Q: What does r2SCAN+rVV10 give for amorphous In83Si10W7 oxide (remark: a learned potential made the glass)?
A: The density is 6.503 g/cm³, the Young's modulus is 100 GPa, the mean coordination of the cations is 5.52, the mean bond length is 2.102 Å and the formation energy is -1.97 eV/atom.

Task: estimate the r2SCAN+rVV10 result for Pb-doped TeO2 glass (10 cation % Pb) (remark: a learned potential made the glass).
Answer: density 5.841 g/cm³, Young's modulus 42.0 GPa, mean coordination of the cations 4.27, mean bond length 2.061 Å and formation energy -1.11 eV/atom

Q: What does r2SCAN+rVV10 give for Hf/Si-doped Al2O3 glass (12 cation % Hf and 12 cation % Si) (remark: a learned potential made the glass)?
A: The density is 4.071 g/cm³, the Young's modulus is 147 GPa, the mean coordination of the cations is 4.82, the mean bond length is 1.846 Å and the formation energy is -3.25 eV/atom.

Q: What does r2SCAN+rVV10 give for Sn-In-Ge-Si-O glass (cation ratio Sn:In:Ge:Si = 67:17:9:7) (remark: a learned potential made the glass)?
A: The density is 6.106 g/cm³, the Young's modulus is 111 GPa, the mean coordination of the cations is 5.61, the mean bond length is 2.039 Å and the formation energy is -1.82 eV/atom.

Task: estimate the r2SCAN+rVV10 result for Zr24.5Si7Al3.5O58.5N6.5 glass (remark: a learned potential made the glass).
Answer: density 4.720 g/cm³, Young's modulus 128 GPa, mean coordination of the cations 5.69, mean bond length 2.045 Å and formation energy -3.24 eV/atom

Q: What does r2SCAN+rVV10 give for Si23.6Al13.4B3.7O32.7N26.7 glass (remark: a learned potential made the glass)?
A: The density is 2.844 g/cm³, the Young's modulus is 164 GPa, the mean coordination of the cations is 4.03, the mean bond length is 1.730 Å and the formation energy is -2.07 eV/atom.

Q: What does r²SCAN give for amorphous Co88Y12 (remark: a learned potential made the glass)?
A: The density is 7.964 g/cm³, the mean coordination is 12.2, the mean bond length is 2.632 Å and the formation energy is 0.0385 eV/atom.

Q: What does r2SCAN+rVV10 give for germanium-silicon-tellurium glass (34 at.% Ge, 35 at.% Si and 31 at.% Te) (remark: a learned potential made the glass)?
A: The density is 4.508 g/cm³, the Young's modulus is 50.0 GPa, the mean coordination is 3.38, the mean bond length is 2.495 Å and the formation energy is 0.115 eV/atom.

Task: estimate the r2SCAN+rVV10 result for Al33.2Zr7.3O50N9.5 glass (remark: a learned potential made the glass).
Answer: density 3.640 g/cm³, Young's modulus 157 GPa, mean coordination of the cations 4.75, mean bond length 1.896 Å and formation energy -2.95 eV/atom

Task: estimate the r²SCAN result for non-crystalline iron-niobium-silicon (68 at.% Fe, 16 at.% Nb and 16 at.% Si) (remark: a learned potential made the glass).
Answer: density 7.404 g/cm³, mean coordination 12.5, mean bond length 2.636 Å and formation energy -0.0332 eV/atom

Task: estimate the r2SCAN+rVV10 result for Hf-Ta-Al-O glass (cation ratio Hf:Ta:Al = 53:36:11) (remark: a learned potential made the glass).
Answer: density 8.188 g/cm³, Young's modulus 114 GPa, mean coordination of the cations 5.92, mean bond length 2.037 Å and formation energy -3.38 eV/atom

Q: What does r2SCAN+rVV10 give for Si38.9Ba2.9O13.4N44.8 glass (remark: a learned potential made the glass)?
A: The density is 3.183 g/cm³, the Young's modulus is 177 GPa, the mean coordination of the cations is 4.31, the mean bond length is 1.899 Å and the formation energy is -1.48 eV/atom.